Calculated properties

## Y2Sc4SiS5 [Cmmm], (001) surface
r²SCAN results
surface energy σ: 0.63 J/m^2

## gallium selenide (Ga2Se5) [C2], (001) facet
r²SCAN results
surface energy σ: 0.07 J/m^2